First-principles data

vdW-DF-cx predicts that a sheet of monoclinic ordered WS1.5Se0.5 (Pm) (2 layers thick) (remark: doubtful) has an EA of 4.49 eV. PBE0 gives the (101) surface of SnSi2 (I41/amd) (4.0 Å film, hydrogen-capped) an EA of 2.83 eV. HSE06@PBE predicts that the (010) surface of AuAlS3 (Cc) (22.5 Å film) (remark: doubtful: the step to a band edge, which was taken from another method's bands, may not hold here) has an EA of 5.58 eV. Measurements on HfO2 (phase not stated) find an electron affinity of 2.5 eV. DFT (r2SCAN) predicts that the (100) surface of HfO2 (Pca21) (5.2 Å film) has an EA of 3.12 eV. Measurements on O2Si (amorphous) find an electron affinity of 0.9 eV (300 K, approximate). DFT (PBEsol) predicts that the (001) facet of moganite (O2Si) (3.4 Å thin film) has an EA of 3.68 eV. r²SCAN+D3(BJ) gives a sheet of monoclinic ordered WS0.5Se1.5 (C2/m) (1L) (remark: doubtful) an EA of 3.54 eV. In the lab, AlAs (zincblende, F-43m) shows an electron affinity of 3.5 eV (298 K). rSCAN gives the (10-10) surface of wurtzite AlAs (P63mc) (3.5 Å film) an EA of 3.07 eV. hybrid DFT (HSE06) gives hexagonal AgAsBa(11-20) surface (P63/mmc) (4.6 Å thin film) an EA of 2.38 eV.